Relaxed structures from a DFT study of Zn on B's site beside an adatom of H in free-standing monolayer h-BN

They can include metastable forms and reference structures, such as a clean host or a free molecule. Learned potentials proposed many of the starting structures, and made any amorphous part.

A slab (B80HN81Zn), relaxed in HSE06:
163
Lattice="22.4557 0 0 -11.2278 19.4472 0 0 0 16" pbc="T T F"
H -10.671 19.125 6.974
N 3.742 7.929 7.209
N 6.239 7.924 7.219
B 2.492 8.647 7.216
B 4.99 8.646 7.197
B 7.487 8.642 7.233
N 2.491 10.087 7.197
N 4.988 10.085 7.18
N 7.485 10.082 7.219
B 1.243 10.807 7.229
B 3.739 10.806 7.186
B 6.236 10.803 7.197
N 1.242 12.247 7.238
N 3.737 12.246 7.198
N 6.232 12.242 7.209
B 2.49 12.967 7.23
B 4.985 12.966 7.217
N 2.498 5.778 7.31
N 4.992 5.766 7.283
N 7.488 5.763 7.3
B 1.244 6.491 7.33
B 3.744 6.491 7.26
B 6.24 6.484 7.263
B 8.736 6.482 7.306
N 1.244 7.929 7.262
N 8.735 7.922 7.274
B -0.005 8.647 7.292
B 9.983 8.64 7.305
N -2.499 10.086 7.349
N -0.005 10.087 7.265
N 9.981 10.081 7.299
B -1.252 10.806 7.306
B 8.732 10.801 7.262
B 11.228 10.799 7.348
N -1.252 12.247 7.309
N 8.73 12.241 7.282
B -0.004 12.967 7.283
B 7.479 12.959 7.26
N -0.005 14.408 7.31
N 2.489 14.407 7.267
N 4.983 14.405 7.264
N 7.473 14.395 7.31
B 1.243 15.128 7.307
B 3.737 15.128 7.293
B 6.229 15.125 7.331
B 9.984 0.002 7.424
B 12.478 0.001 7.437
N 7.487 1.444 7.438
N 9.984 1.442 7.424
B 6.24 2.167 7.44
B 8.737 2.163 7.413
B 11.234 2.161 7.436
N 3.746 3.613 7.447
N 6.241 3.605 7.382
N 8.736 3.603 7.38
N 11.233 3.601 7.425
B 2.5 4.346 7.427
B 4.993 4.328 7.366
B 7.489 4.324 7.351
B 9.986 4.321 7.384
N -0.003 5.777 7.44
N 9.984 5.761 7.353
N 12.48 5.759 7.429
B -1.252 6.489 7.442
B 11.233 6.48 7.376
N -3.744 7.922 7.436
N -1.252 7.928 7.359
N 11.23 7.92 7.352
N 13.726 7.918 7.423
B -4.99 8.64 7.435
B -2.499 8.644 7.379
B 12.478 8.638 7.382
B 14.973 8.637 7.434
N -4.991 10.082 7.41
N 12.476 10.08 7.377
N 14.971 10.079 7.421
B -3.745 10.804 7.38
B 13.723 10.799 7.41
B 16.218 10.8 7.421
N -6.239 12.241 7.435
N -3.746 12.246 7.384
N 11.226 12.24 7.379
N 13.721 12.241 7.434
B -4.992 12.963 7.424
B -2.498 12.966 7.356
B 9.976 12.959 7.364
B 12.471 12.959 7.436
N -2.499 14.407 7.377
N 9.972 14.396 7.445
B -3.744 15.127 7.427
B -1.251 15.128 7.357
B 8.714 15.109 7.427
N -1.25 16.568 7.386
N 1.244 16.568 7.35
N 3.736 16.567 7.361
N 6.224 16.561 7.441
B -2.495 17.289 7.426
B -0.001 17.289 7.382
B 2.492 17.289 7.381
B 4.982 17.287 7.444
N -2.493 18.729 7.438
N 0.001 18.729 7.412
N 2.495 18.728 7.438
B 5.006 0.01 7.55
B 7.492 0.004 7.464
B 14.972 0 7.511
N 4.991 1.448 7.506
N 12.481 1.441 7.461
B 3.742 2.176 7.546
B 13.733 2.159 7.511
N 13.73 3.599 7.511
B 12.483 4.319 7.454
N -2.496 5.766 7.533
N 14.976 5.757 7.51
B -3.742 6.481 7.509
B 13.729 6.477 7.453
B 16.225 6.475 7.51
N 16.22 7.917 7.459
B 14.97 12.957 7.46
N -7.485 14.398 7.509
N -4.993 14.406 7.45
N 12.469 14.401 7.502
B -6.239 15.123 7.497
B 11.214 15.118 7.543
B 13.722 15.107 7.547
N -6.239 16.567 7.524
N -3.744 16.568 7.452
B -4.988 17.289 7.499
N -9.912 18.688 7.481
N -4.983 18.73 7.512
N 4.986 18.725 7.535
B 2.535 0.03 7.584
N 14.98 1.439 7.562
N 16.226 3.596 7.635
N 1.261 3.65 7.584
B -0.002 4.346 7.61
B 14.98 4.316 7.552
N 17.471 5.754 7.56
N -8.73 16.549 7.595
N 8.697 16.53 7.584
B 12.469 17.236 7.583
B -7.483 17.285 7.566
B 7.463 17.276 7.61
N -7.469 18.733 7.598
N 2.491 1.463 7.694
B 16.234 2.155 7.654
B -2.493 4.33 7.688
B 17.479 4.31 7.654
N 11.206 16.558 7.691
B 6.232 19.441 7.689
N 17.48 1.435 7.766
N -1.247 3.631 7.78
N 18.725 3.591 7.765
N 7.46 18.712 7.781
B 18.744 2.143 7.894
B 1.26 2.253 7.923
B 9.907 17.229 7.921
N 19.988 1.425 8.144
B -1.216 2.225 8.157
B 8.693 19.388 8.156
N 0.079 1.705 8.463
N 9.792 18.527 8.46
Zn -11.164 19.411 9.026

A slab (B80HN81Zn, charge +2), relaxed in HSE06:
163
Lattice="22.4557 0 0 -11.2278 19.4472 0 0 0 16" pbc="T T F"
H -10.641 19.113 6.964
N 6.239 7.924 7.248
B 4.992 8.647 7.239
B 7.488 8.641 7.244
N 2.493 10.086 7.243
N 4.989 10.084 7.226
N 7.485 10.082 7.233
B 3.743 10.804 7.235
B 6.235 10.8 7.229
N 3.739 12.245 7.245
N 6.233 12.241 7.242
B 7.491 4.323 7.344
B 9.982 4.321 7.346
N 2.5 5.777 7.336
N 4.993 5.766 7.31
N 7.488 5.763 7.301
N 9.983 5.761 7.313
N 12.479 5.76 7.346
B 1.251 6.493 7.343
B 3.749 6.491 7.296
B 6.24 6.484 7.282
B 8.736 6.484 7.289
B 11.232 6.48 7.313
N -1.25 7.925 7.334
N 1.247 7.928 7.286
N 3.744 7.928 7.255
N 8.735 7.922 7.261
N 11.23 7.921 7.29
N 13.725 7.919 7.325
B -2.498 8.647 7.332
B 0 8.645 7.296
B 2.494 8.646 7.256
B 9.98 8.64 7.268
B 12.477 8.641 7.302
B 14.973 8.638 7.332
B 17.463 8.64 7.344
N -4.991 10.081 7.329
N -2.497 10.084 7.31
N -0.002 10.085 7.277
N 9.981 10.081 7.265
N 12.476 10.08 7.302
N 14.971 10.08 7.328
B -6.238 10.802 7.338
B -3.743 10.803 7.324
B -1.251 10.804 7.295
B 1.247 10.807 7.261
B 8.732 10.802 7.253
B 11.23 10.799 7.294
B 13.721 10.799 7.328
N -3.744 12.244 7.34
N -1.249 12.245 7.305
N 1.245 12.245 7.271
N 8.73 12.241 7.275
N 11.226 12.24 7.328
B -2.497 12.967 7.336
B 0 12.964 7.299
B 2.491 12.964 7.269
B 4.986 12.964 7.255
B 7.481 12.956 7.273
B 9.976 12.956 7.332
N -0.002 14.406 7.324
N 2.493 14.406 7.298
N 4.985 14.404 7.291
N 7.474 14.394 7.316
B 1.245 15.128 7.325
B 3.74 15.124 7.315
B 6.229 15.118 7.339
B 7.495 0.002 7.449
B 9.982 0.001 7.405
B 12.475 0.003 7.405
N 7.488 1.444 7.424
N 9.983 1.442 7.396
N 12.479 1.441 7.411
B 6.241 2.166 7.432
B 8.736 2.165 7.392
B 11.233 2.161 7.392
B 13.725 2.16 7.44
N 6.241 3.605 7.381
N 8.736 3.603 7.359
N 11.231 3.601 7.371
N 13.727 3.6 7.423
B 2.505 4.345 7.436
B 4.996 4.33 7.376
B 12.479 4.323 7.378
B 14.976 4.318 7.446
N -0.001 5.773 7.43
N 14.974 5.758 7.399
B -3.743 6.483 7.426
B -1.254 6.489 7.408
B 13.724 6.478 7.353
B 16.22 6.48 7.399
N -3.744 7.922 7.36
N 16.219 7.918 7.353
N -6.237 12.24 7.365
N 13.721 12.241 7.363
B -4.992 12.962 7.372
B 12.473 12.959 7.377
B 14.973 12.955 7.395
N -4.99 14.404 7.413
N -2.496 14.406 7.364
N 9.973 14.397 7.413
B -3.741 15.124 7.405
B -1.25 15.125 7.357
B 8.717 15.106 7.41
N -3.742 16.566 7.435
N -1.248 16.566 7.382
N 1.245 16.567 7.356
N 3.738 16.567 7.364
N 6.227 16.562 7.433
B -2.494 17.289 7.415
B 0 17.286 7.378
B 2.489 17.287 7.377
B 4.98 17.289 7.429
N -2.491 18.728 7.423
N 0.001 18.728 7.394
N 2.494 18.728 7.412
B 5.012 0.009 7.539
B 14.968 -0.001 7.465
N 4.992 1.447 7.498
N 14.976 1.441 7.489
B 3.748 2.174 7.537
N 3.747 3.612 7.451
N 16.223 3.599 7.523
B 17.469 4.315 7.545
N -2.498 5.767 7.471
N 17.469 5.756 7.455
N -7.482 14.396 7.459
N 12.47 14.401 7.454
B -6.236 15.121 7.461
B 11.219 15.115 7.501
B 13.726 15.102 7.505
N -6.236 16.564 7.504
B -4.986 17.286 7.482
N -9.91 18.687 7.522
N -4.98 18.729 7.498
N 4.983 18.726 7.496
B 2.545 0.022 7.589
B 16.225 2.162 7.56
N 1.261 3.645 7.576
B -2.501 4.337 7.616
B 0.002 4.345 7.584
N -8.725 16.545 7.575
N 8.702 16.533 7.557
B 12.482 17.232 7.574
B -7.475 17.28 7.553
B 7.466 17.273 7.578
N -7.463 18.73 7.592
B 6.221 19.444 7.628
N 17.473 1.439 7.676
N 2.493 1.459 7.678
N -1.254 3.629 7.717
N 18.719 3.595 7.667
N 11.211 16.558 7.653
N 7.458 18.718 7.716
B 18.732 2.15 7.794
B 9.92 17.232 7.847
B 1.264 2.241 7.867
N 19.975 1.432 8.027
B 8.686 19.409 8.045
B -1.239 2.221 8.051
N 9.798 18.559 8.349
N 0.052 1.682 8.363
Zn -11.168 19.409 9.036

A slab (B80HN81Zn, charge -1, net moment 1 μB), relaxed in r2SCAN+rVV10:
163
Lattice="22.4948 0 0 -11.2474 19.4811 0 0 0 16" pbc="T T F"
H -10.801 19.229 6.902
N -9.927 18.725 6.998
B 3.748 6.498 7.142
B 6.247 6.494 7.144
B 8.748 6.493 7.143
B 11.25 6.492 7.141
N -1.252 7.942 7.142
N 1.248 7.944 7.118
N 3.749 7.942 7.105
N 6.248 7.938 7.107
N 8.749 7.937 7.111
N 11.249 7.936 7.112
N 13.749 7.934 7.12
N 16.249 7.933 7.139
B -4.997 8.655 7.136
B -2.5 8.658 7.138
B -0.002 8.66 7.121
B 2.497 8.661 7.099
B 4.997 8.66 7.092
B 7.498 8.659 7.095
B 9.998 8.659 7.1
B 12.499 8.658 7.104
B 15 8.655 7.119
N -4.999 10.1 7.122
N -2.501 10.103 7.125
N -0.002 10.105 7.108
N 2.497 10.105 7.08
N 4.996 10.103 7.067
N 7.497 10.101 7.07
N 9.998 10.101 7.08
N 12.498 10.1 7.088
N 14.997 10.099 7.104
B -6.248 10.822 7.117
B -3.75 10.823 7.129
B -1.252 10.824 7.12
B 1.247 10.824 7.092
B 3.746 10.824 7.067
B 6.246 10.824 7.061
B 8.747 10.825 7.07
B 11.247 10.826 7.084
B 13.747 10.824 7.097
N -6.248 12.264 7.129
N -3.75 12.266 7.141
N -1.252 12.267 7.129
N 1.246 12.268 7.094
N 3.744 12.266 7.063
N 6.243 12.264 7.052
N 8.745 12.265 7.066
N 11.246 12.265 7.09
N 13.746 12.266 7.106
B -7.499 12.988 7.133
B -5.001 12.988 7.149
B -2.502 12.988 7.148
B -0.003 12.989 7.121
B 2.496 12.989 7.084
B 4.995 12.989 7.061
B 7.494 12.988 7.061
B 9.995 12.994 7.096
B 12.494 12.994 7.11
N -0.003 14.431 7.139
N 2.494 14.431 7.101
N 4.991 14.429 7.077
N 7.488 14.424 7.077
N 9.992 14.428 7.142
N 12.494 14.432 7.141
B 1.247 15.153 7.133
B 3.745 15.153 7.104
B 6.244 15.154 7.1
B 8.738 15.152 7.139
N 3.742 16.594 7.139
B 2.504 0.013 7.205
B 7.497 0.001 7.243
B 9.998 0 7.22
B 12.499 -0.001 7.204
N 7.499 1.444 7.237
N 9.999 1.443 7.219
N 12.5 1.443 7.211
B 6.242 2.165 7.238
B 8.747 2.164 7.221
B 11.251 2.163 7.208
B 13.756 2.161 7.225
N 6.249 3.61 7.219
N 8.749 3.608 7.202
N 11.25 3.607 7.193
N 13.752 3.606 7.214
B 2.496 4.339 7.234
B 4.994 4.329 7.213
B 7.496 4.329 7.195
B 9.999 4.328 7.184
B 12.503 4.326 7.188
B 15.007 4.323 7.229
N -2.499 5.775 7.237
N -0.001 5.784 7.211
N 2.502 5.785 7.161
N 4.999 5.776 7.164
N 7.499 5.773 7.163
N 10 5.772 7.156
N 12.5 5.77 7.159
N 15.001 5.769 7.186
N 17.501 5.766 7.226
B -3.745 6.489 7.204
B -1.25 6.494 7.195
B 1.247 6.497 7.159
B 13.752 6.49 7.153
B 16.254 6.487 7.182
N -3.749 7.936 7.152
N -7.497 14.427 7.165
N -4.999 14.43 7.175
N -2.501 14.431 7.171
B -8.75 15.152 7.174
B -6.251 15.153 7.184
B -3.751 15.153 7.189
B -1.252 15.153 7.17
B 11.24 15.168 7.188
N -8.744 16.586 7.192
N -6.247 16.594 7.206
N -3.749 16.595 7.216
N -1.251 16.595 7.194
N 1.246 16.595 7.159
N 6.237 16.591 7.162
N 8.725 16.574 7.241
B -7.502 17.32 7.206
B -5.001 17.318 7.227
B -2.501 17.317 7.217
B -0.001 17.317 7.188
B 2.498 17.317 7.164
B 4.997 17.317 7.177
B 12.49 17.309 7.164
N -7.488 18.762 7.237
N -2.498 18.76 7.231
N 0 18.76 7.205
N 2.498 18.759 7.193
N 4.995 18.758 7.233
B 3.754 19.479 7.226
B 4.998 0.002 7.258
N 4.997 1.446 7.255
N 15.003 1.441 7.252
B 3.733 2.164 7.292
B 16.263 2.157 7.315
N 1.257 3.639 7.32
N 3.75 3.614 7.256
N 16.252 3.604 7.291
B -0.002 4.335 7.327
B 17.511 4.317 7.307
N 11.235 16.598 7.286
B 7.492 17.315 7.271
N -4.995 18.76 7.252
B 6.255 19.475 7.341
N 17.505 1.439 7.402
N 2.49 1.452 7.361
N -1.25 3.622 7.431
N 18.753 3.601 7.405
B -2.491 4.325 7.355
N 7.484 18.751 7.395
B 18.777 2.145 7.516
B 9.958 17.312 7.503
B 1.232 2.2 7.57
N 20.008 1.433 7.727
B -1.21 2.181 7.736
B 8.753 19.433 7.708
N 9.896 18.64 7.941
N 0.045 1.586 7.987
Zn -11.225 19.444 9.098

A slab (B80HN81Zn, charge -1, net moment 1 μB), relaxed in HSE06:
163
Lattice="22.4557 0 0 -11.2278 19.4472 0 0 0 16" pbc="T T F"
N -0.001 10.086 6.949
N 2.494 10.086 6.943
N 4.989 10.084 6.941
N 7.485 10.083 6.943
B 1.246 10.805 6.945
B 3.741 10.805 6.936
B 6.237 10.804 6.935
B 8.733 10.806 6.948
N 1.245 12.246 6.948
N 3.739 12.244 6.928
N 6.234 12.242 6.925
B 2.493 12.966 6.942
B 4.988 12.966 6.928
B 7.482 12.965 6.945
N 4.984 14.403 6.939
H -10.783 19.195 6.909
B 12.478 -0.001 7.046
N 11.231 3.6 7.043
N 13.728 3.599 7.044
B 9.982 4.32 7.047
B 12.481 4.318 7.026
N 7.487 5.763 7.045
N 9.983 5.761 7.015
N 12.479 5.76 6.997
N 14.975 5.758 7.012
N 17.471 5.756 7.05
B -3.737 6.477 7.031
B -1.247 6.482 7.044
B 1.246 6.485 7.037
B 3.742 6.485 7.034
B 6.237 6.482 7.032
B 8.734 6.481 7.012
B 11.231 6.481 6.99
B 13.729 6.478 6.986
B 16.227 6.475 7.006
N -3.741 7.922 6.976
N -1.248 7.926 6.98
N 1.247 7.928 6.979
N 3.744 7.927 6.984
N 6.239 7.924 6.986
N 8.734 7.922 6.978
N 11.23 7.921 6.965
N 13.726 7.92 6.96
N 16.221 7.919 6.966
B -4.987 8.64 6.963
B -2.494 8.642 6.967
B -0.001 8.644 6.967
B 2.494 8.644 6.966
B 4.99 8.644 6.969
B 7.485 8.643 6.968
B 9.982 8.643 6.963
B 12.478 8.642 6.957
B 14.974 8.64 6.958
N -4.989 10.082 6.958
N -2.496 10.085 6.955
N 9.981 10.083 6.953
N 12.477 10.083 6.956
N 14.972 10.082 6.958
B -6.236 10.803 6.97
B -3.743 10.804 6.966
B -1.249 10.804 6.957
B 11.229 10.807 6.964
B 13.724 10.806 6.969
N -6.236 12.242 7.002
N -3.743 12.244 6.991
N -1.249 12.245 6.972
N 8.731 12.243 6.955
N 11.227 12.244 6.991
N 13.723 12.244 7.001
B -7.485 12.965 7.029
B -4.991 12.965 7.019
B -2.496 12.965 6.998
B -0.002 12.965 6.97
B 9.979 12.971 7.001
B 12.473 12.971 7.021
N -2.495 14.405 7.033
N -0.002 14.405 6.993
N 2.491 14.405 6.955
N 7.476 14.398 6.966
B -1.249 15.126 7.029
B 1.246 15.126 6.984
B 3.74 15.126 6.957
B 6.234 15.127 6.974
N 1.245 16.566 7.006
N 3.737 16.565 6.984
N 6.227 16.562 7.032
B 0 17.286 7.042
B 2.495 17.286 7.006
B 4.989 17.286 7.029
N -9.908 18.691 6.993
N 2.494 18.726 7.03
B 9.982 0 7.09
N 7.487 1.441 7.146
N 9.983 1.44 7.088
N 12.479 1.44 7.051
N 14.977 1.439 7.082
B 8.732 2.16 7.107
B 11.232 2.159 7.061
B 13.732 2.157 7.057
B 16.235 2.154 7.146
N 6.239 3.603 7.133
N 8.735 3.602 7.083
N 16.225 3.597 7.116
B 4.986 4.321 7.13
B 7.484 4.321 7.088
B 14.981 4.315 7.055
B 17.481 4.309 7.135
N -2.494 5.764 7.077
N 0 5.773 7.084
N 2.498 5.774 7.059
N 4.992 5.765 7.064
N -7.482 14.4 7.084
N -4.989 14.404 7.064
N 9.976 14.402 7.064
N 12.473 14.406 7.076
B -8.733 15.124 7.112
B -6.239 15.126 7.097
B -3.743 15.126 7.07
B 8.724 15.125 7.05
B 11.22 15.14 7.129
N -8.727 16.555 7.149
N -6.234 16.564 7.138
N -3.741 16.565 7.11
N -1.248 16.566 7.058
B -4.991 17.287 7.146
B -2.495 17.286 7.098
B 12.47 17.277 7.135
N -2.492 18.727 7.118
N 0.001 18.727 7.058
N 4.987 18.725 7.076
B 3.748 19.445 7.061
B 2.502 0.012 7.183
B 4.992 0.002 7.205
B 7.486 0 7.151
N 4.99 1.444 7.201
N 17.474 1.437 7.243
B 3.727 2.161 7.245
B 6.232 2.161 7.162
N 1.255 3.633 7.248
N 3.744 3.608 7.191
N 18.72 3.594 7.245
B -2.487 4.318 7.208
B -0.002 4.329 7.222
B 2.492 4.331 7.156
N 8.709 16.544 7.158
N 11.214 16.567 7.244
B -7.488 17.288 7.159
B 7.478 17.285 7.159
N -7.472 18.728 7.2
N -4.984 18.726 7.179
B 6.243 19.441 7.193
N 2.487 1.451 7.333
N -1.25 3.618 7.313
N 7.47 18.719 7.272
B 18.743 2.143 7.368
B 9.936 17.281 7.44
B 1.227 2.2 7.52
N 19.968 1.433 7.605
B -1.214 2.184 7.635
B 8.729 19.401 7.601
N 0.033 1.595 7.928
N 9.864 18.611 7.871
Zn 22.408 -0.002 9.091

A slab (B80HN81Zn, charge -2), relaxed in r2SCAN+rVV10:
163
Lattice="22.4948 0 0 -11.2474 19.4811 0 0 0 16" pbc="T T F"
N -2.5 10.101 6.038
N -0.001 10.101 6.027
N 2.499 10.101 6.047
B -3.75 10.823 6.04
B -1.25 10.821 6.016
B 1.249 10.821 6.02
N -3.75 12.266 6.018
N -1.25 12.266 5.992
N 1.249 12.266 5.995
N 3.748 12.266 6.049
B -2.501 12.988 6
B 0 12.987 5.991
B 2.5 12.988 6.022
N -2.5 14.43 5.999
N 0 14.43 5.993
N 2.499 14.431 6.03
B -3.754 15.155 6.036
B -1.252 15.153 6.001
B 1.251 15.153 6.02
N -1.25 16.595 6.019
N 1.25 16.595 6.043
B 0 17.316 6.043
B 9.994 -0.002 6.091
B 12.5 -0.002 6.115
N 9.996 1.442 6.122
N 12.499 1.442 6.144
B 11.247 2.161 6.139
N -3.749 7.936 6.127
N -1.25 7.937 6.114
N 1.249 7.937 6.113
N 3.748 7.937 6.128
N 6.246 7.936 6.149
N 16.248 7.935 6.142
B -4.996 8.656 6.112
B -2.498 8.654 6.091
B -0.001 8.653 6.082
B 2.497 8.654 6.094
B 4.995 8.657 6.123
B 14.999 8.659 6.141
N -4.999 10.101 6.07
N 4.998 10.102 6.096
N 14.996 10.103 6.125
B -6.249 10.826 6.093
B 3.748 10.823 6.062
B 6.248 10.826 6.128
N -6.249 12.266 6.088
N 6.247 12.266 6.136
B -5.002 12.991 6.052
B 5.001 12.991 6.1
N -5 14.431 6.06
N 4.998 14.431 6.122
B 3.753 15.155 6.089
N -3.75 16.595 6.059
N 3.749 16.595 6.123
B -5.009 17.319 6.15
B -2.505 17.317 6.051
B 2.504 17.317 6.098
N -2.5 18.759 6.085
N 0 18.759 6.072
N 2.499 18.759 6.134
N 7.493 1.442 6.195
B 8.738 2.16 6.163
B 13.756 2.16 6.2
N 8.745 3.606 6.178
N 11.247 3.606 6.156
N 13.749 3.606 6.205
B 7.488 4.323 6.214
B 9.994 4.326 6.165
B 12.501 4.326 6.176
B 15.007 4.323 6.244
N 4.995 5.769 6.227
N 7.495 5.771 6.189
N 9.997 5.772 6.167
N 12.498 5.771 6.173
N 14.999 5.77 6.205
N 17.499 5.769 6.248
B -3.743 6.488 6.213
B -1.247 6.486 6.215
B 1.246 6.486 6.209
B 3.742 6.488 6.201
B 6.24 6.488 6.187
B 8.743 6.492 6.172
B 11.247 6.494 6.168
B 13.751 6.492 6.177
B 16.255 6.487 6.197
N 8.747 7.937 6.165
N 11.247 7.938 6.17
N 13.748 7.937 6.159
B 7.495 8.66 6.155
B 9.996 8.663 6.176
B 12.498 8.663 6.169
N 7.498 10.103 6.154
N 9.997 10.104 6.197
N 12.497 10.104 6.185
B 8.748 10.833 6.196
B 11.247 10.835 6.223
B 13.745 10.833 6.17
N 8.748 12.27 6.239
N 13.745 12.271 6.203
B -7.501 12.996 6.162
B 7.499 12.996 6.212
N -7.497 14.429 6.203
B -6.256 15.159 6.152
B 6.253 15.158 6.221
N -6.248 16.594 6.204
B 5.006 17.318 6.226
N -4.997 18.759 6.198
B -3.759 19.479 6.157
B 3.757 19.478 6.22
N 15.001 1.441 6.252
B 6.229 2.156 6.297
N 6.245 3.606 6.28
N 16.249 3.606 6.325
B 4.982 4.317 6.316
N -2.5 5.775 6.267
N 0 5.776 6.271
N 2.499 5.776 6.251
N 11.247 12.27 6.292
B 10 13.008 6.328
B 12.494 13.008 6.307
N 7.495 14.428 6.264
N 6.245 16.593 6.283
N 4.995 18.758 6.277
N 4.995 1.441 6.419
B 16.265 2.156 6.355
N 3.747 3.605 6.441
B -2.49 4.324 6.434
B 2.489 4.324 6.408
B 17.513 4.316 6.352
N 12.497 14.434 6.428
B -8.748 15.164 6.373
B 8.747 15.163 6.421
B -7.505 17.32 6.404
B -6.259 19.475 6.367
B 6.257 19.475 6.442
N 17.499 1.442 6.485
N 1.258 3.629 6.544
N 18.748 3.606 6.482
B 0 4.323 6.464
N 9.998 14.433 6.453
N -8.734 16.578 6.502
B 7.504 17.319 6.475
N -7.476 18.756 6.498
B 3.719 2.146 6.584
B 18.777 2.146 6.636
N -1.257 3.629 6.562
B 11.248 15.188 6.594
N 8.733 16.577 6.555
N 7.475 18.755 6.57
N 2.511 1.447 6.876
N 19.988 1.448 6.92
B 1.224 2.196 6.949
N 11.25 16.584 6.883
B -9.951 17.324 6.926
B -8.731 19.438 6.923
B -1.218 2.197 6.97
B 9.958 17.324 6.957
B 8.736 19.438 6.974
N 0.006 1.65 7.341
N -9.811 18.653 7.31
N 9.822 18.653 7.346
Zn -11.228 19.474 8.43
H -11.205 19.462 10.009

A slab (B80HN81Zn, charge -2), relaxed in HSE06:
163
Lattice="22.4557 0 0 -11.2278 19.4472 0 0 0 16" pbc="T T F"
N 0.001 10.081 5.929
B -1.247 10.801 5.923
B 1.249 10.8 5.92
N -1.248 12.244 5.896
N 1.249 12.244 5.889
B -2.497 12.966 5.936
B 0.001 12.965 5.889
B 2.499 12.966 5.919
N 0.001 14.406 5.898
N 2.498 14.406 5.93
B -1.249 15.127 5.938
B 1.251 15.127 5.926
B -2.492 8.637 6.025
B 0.001 8.635 6.007
B 2.494 8.637 6.028
N -4.99 10.083 6.036
N -2.495 10.082 5.958
N 2.497 10.081 5.955
N 4.992 10.083 6.026
B -3.743 10.803 5.985
B 3.745 10.803 5.974
N -3.743 12.245 5.973
N 3.745 12.245 5.953
B 4.995 12.969 6.024
N -2.496 14.406 5.952
B -3.748 15.129 6.04
B 3.75 15.129 6.007
N -1.248 16.567 5.979
N 1.249 16.567 5.963
B 0.001 17.287 5.992
B 2.502 17.287 6.029
N 0.001 18.727 6.046
B 12.48 -0.002 6.086
N 12.478 1.439 6.134
N -3.741 7.921 6.078
N -1.246 7.92 6.051
N 1.248 7.92 6.054
N 3.743 7.921 6.085
N 6.237 7.921 6.13
N 16.221 7.921 6.126
B -4.986 8.64 6.077
B 4.988 8.64 6.078
B 7.483 8.644 6.14
B 14.974 8.644 6.143
N 7.487 10.086 6.126
N 14.971 10.086 6.139
B -6.237 10.807 6.092
B 6.239 10.807 6.075
N -6.237 12.245 6.107
N 6.24 12.245 6.08
B -4.993 12.969 6.052
N -4.99 14.406 6.087
N 4.993 14.406 6.051
N -3.743 16.566 6.09
N 3.746 16.567 6.051
B -2.5 17.287 6.059
N -2.495 18.726 6.117
N 2.497 18.727 6.084
B -1.25 19.445 6.103
N 9.979 1.439 6.152
N 14.977 1.439 6.233
B 8.724 2.156 6.219
B 11.229 2.157 6.154
B 13.733 2.156 6.19
N 8.731 3.599 6.231
N 11.229 3.6 6.18
N 13.726 3.599 6.206
B 9.978 4.318 6.201
B 12.48 4.318 6.19
B 14.982 4.315 6.241
N -2.494 5.764 6.245
N 7.483 5.76 6.222
N 9.98 5.761 6.196
N 12.477 5.761 6.189
N 14.974 5.76 6.202
N 17.47 5.758 6.229
B -3.735 6.475 6.182
B -1.243 6.473 6.184
B 1.246 6.473 6.19
B 3.737 6.476 6.198
B 6.23 6.476 6.2
B 8.729 6.48 6.195
B 11.229 6.482 6.19
B 13.729 6.481 6.185
B 16.228 6.476 6.184
N 8.733 7.923 6.172
N 11.229 7.924 6.191
N 13.725 7.923 6.171
B 9.98 8.648 6.19
B 12.477 8.648 6.192
N 9.981 10.087 6.213
N 12.476 10.087 6.219
B 8.735 10.814 6.192
B 13.723 10.814 6.206
N 8.735 12.249 6.242
B -7.486 12.973 6.217
B 7.488 12.974 6.19
B -6.242 15.132 6.222
B 6.245 15.132 6.185
B -4.998 17.287 6.226
B 5.001 17.288 6.183
N 4.989 18.725 6.245
B -3.75 19.444 6.227
B 3.753 19.444 6.186
N 7.482 1.438 6.274
B 16.238 2.152 6.345
N 16.222 3.599 6.318
B 7.476 4.315 6.269
B 17.484 4.309 6.344
N 0.001 5.764 6.262
N 2.496 5.765 6.26
N 4.987 5.758 6.252
B 11.229 10.816 6.257
N 11.229 12.248 6.341
N 13.723 12.249 6.261
N -7.481 14.403 6.285
N 7.484 14.403 6.252
N -6.234 16.564 6.3
N 6.236 16.564 6.259
N -4.986 18.725 6.291
B 6.22 2.152 6.385
N 6.236 3.599 6.353
B -2.485 4.318 6.436
B 4.974 4.309 6.373
B 9.983 12.985 6.363
B 12.474 12.985 6.374
B 8.731 15.135 6.447
B 6.246 19.44 6.435
N 4.989 1.439 6.522
N 17.469 1.439 6.483
N 3.741 3.6 6.51
N 18.716 3.6 6.482
B 0.001 4.317 6.489
B 2.486 4.318 6.454
N 9.981 14.407 6.501
N 12.476 14.407 6.513
B -8.73 15.135 6.47
B -7.488 17.288 6.518
B 7.49 17.288 6.485
B -6.244 19.44 6.476
B 18.744 2.143 6.645
N -1.256 3.626 6.587
N 1.256 3.627 6.596
N -8.715 16.545 6.615
N 8.716 16.546 6.592
N -7.458 18.722 6.618
N 7.46 18.722 6.584
B 3.713 2.144 6.674
B 11.228 15.16 6.667
N 19.949 1.447 6.945
N 2.505 1.448 6.966
B -1.221 2.2 7.008
B 1.219 2.2 7.019
N 11.227 16.554 6.961
B -9.935 17.291 7.026
B 9.931 17.291 7.015
B -8.714 19.405 7.028
B 8.712 19.404 7.007
N -0.003 1.662 7.405
N -9.793 18.618 7.412
N 9.787 18.618 7.403
Zn 22.449 0.002 8.51
H 22.445 0.005 10.111
